Compound & Symmetry & Case & Method & Remark & Result \\
\hline
GaAl3P4 (gallium aluminum phosphide) & P-43m & point defect Sr_Ga, alloy with an ordered atomic arrangement & G₀W₀@r²SCAN + r²SCAN relaxation energies & not converged with the cell's size; not checked against measurements & acceptor ionization energy (0/-1) 0.73 eV \\
gallium arsenide (GaAs) & - & technetium substituting for gallium, in its lowest form at each charge & HSE06 hybrid DFT & - & ε(+1/0) − Ev 0.15 eV; rate of change with pressure of ET − EV for the (+1/0) level -16 meV/GPa; ∂(E_CBM − ε(+1/0))/∂P 133 meV/GPa \\
wurtzite gallium(III) nitride & P63mc & (Mg_Ga + V_Ga) complex, net magnetization 2 μB (q = +2), 1 μB (q = +1) & HSE06 hybrid DFT & the same atoms are lower as another defect & ε(+2/+1) − Ev 0.48 eV; Ec − ε(+2/+1) 2.73 eV \\
polar orthorhombic hafnia & Pca21 & (Sc_Hf + Si_Hf) complex, lowest-energy structure taken separately for each charge & r2SCAN meta-GGA & not checked against measurements & ε(-1/-2) − Ev 4.17 eV; rate of change with pressure of ET − EV for the (-1/-2) level 40 meV/GPa; ∂(E_CBM − ε(-1/-2))/∂P -29 meV/GPa \\
Ag atom inserted into amorphous Si4O5N2 & - & ground-state site in each structural model, averaged over models & r2SCAN meta-GGA & not checked against measurements; a learned potential made the glass; charge or spin leaves the guest in some cells & ε(+1/0) − Ev 2.25 eV; acceptor ionization energy (0/-1) 2.83 eV \\
Al8SbAs7 & F-43m & point defect Ni_Al, ordered alloy, 16e site, 3 As + 1 Sb neighbours at a mean 2.49 Å & r²SCAN with HSE06 band edges & less sure for a partly filled d or f shell; this method missed its lab check & ε(+1/0) − Ev 0.14 eV; donor ionization energy (+1/0) 1.52 eV; acceptor ionization energy (0/-1) 0.76 eV; Ec − ε(0/-1) 0.90 eV \\
hexagonal germania & - & point defect Co_Ge & r²SCAN with HSE06 band edges & less sure for a partly filled d or f shell; a charge may not be stable; the host's gap may be too narrow; this method missed its lab check & ε(-1/-2) − Ev 5.35 eV; Ec − ε(-1/-2) 0.14 eV \\
hafnium orthosilicate (HfSiO4) & I41/amd & (B_Si + P_Si) complex, lowest-energy structure taken separately for each charge & r2SCAN meta-GGA & the pair may not be bound; not checked against measurements & ε(0/-2) − Ev 5.12 eV; rate of change with pressure of ET − EV for the (0/-2) level 24 meV/GPa; ∂(E_CBM − ε(0/-2))/∂P 1 meV/GPa \\
4H-silicon carbide & P63mc & (B_Si + Sc_Si) complex, lowest-energy structure taken separately for each charge & DD-r²SCAN & its two charges lie on unlike sites or axes; not checked against measurements & acceptor ionization energy (0/-1) 0.81 eV; rate of change with pressure of ET − EV for the (0/-1) level 17 meV/GPa; ∂(E_CBM − ε(0/-1))/∂P -14 meV/GPa \\
Al2SbAs & P-4m2 & point defect P_Al, alloy with an ordered atomic arrangement & HSE06 hybrid DFT & spin-orbit coupling matters here, and is left out & ε(+2/+1) − Ev 0.36 eV; Ec − ε(+2/+1) 0.98 eV; ε(+1/0) − Ev 0.71 eV; donor ionization energy (+1/0) 0.64 eV \\
an extra La atom in amorphous ZrSiO4 & - & mean over cells' lowest sites & HSE06 on r²SCAN geometries & not checked against measurements; a learned potential made the glass; charge or spin leaves the guest in some cells & ε(+3/+2) − Ev 4.06 eV \\
BN & F-43m & interstitial Pd & G₀W₀@r²SCAN + r²SCAN relaxation energies & a lower state may be missing; less sure for a partly filled d or f shell; an unsure finite-size correction; the host's gap may be too narrow; not converged with the cell's size; not checked against measurements & ε(+3/+2) − Ev 0.99 eV \\
cubic scandia & - & point defect Se_O & G₀W₀@r²SCAN + r²SCAN relaxation energies & a charge may not be stable; the host's gap may be too narrow; not converged with the cell's size; not checked against measurements & ε(+2/0) − Ev 2.35 eV \\
β-Si3N4 & P63/m & C on Si's site next to Ti on Si's site, net spin 1 μB at charge +1 and 0 μB at charge 0, in a metastable form at charge 0 & DD-r²SCAN & - & ε(+1/0) − Ev 1.77 eV; donor ionization energy (+1/0) 5.18 eV \\
cubic indium(III) oxide & - & (Ga_In + V_In) complex, 6-fold O-coordinated In site (mean distance 2.18 Å) and 6-fold O-coordinated In site (mean distance 2.19 Å), total magnetic moment 1 μB for q = -2 and 0 μB for q = -3, metastable configuration for q = -2 & r2SCAN meta-GGA & one charge is never the lowest (negative U); this method missed its lab check & ε(-2/-3) − Ev 1.08 eV; Ec − ε(-2/-3) 0.59 eV \\
HZO (HfZrO4) & P-1 & point defect Ba_Hf, alloy with an ordered atomic arrangement & r²SCAN with HSE06 band edges + a polaron self-interaction correction & a charge may not be stable; the host's gap may be too narrow; the carriers probably lie mostly on the host's atoms & ε(-1/-2) − Ev 1.64 eV; Ec − ε(-1/-2) 3.74 eV \\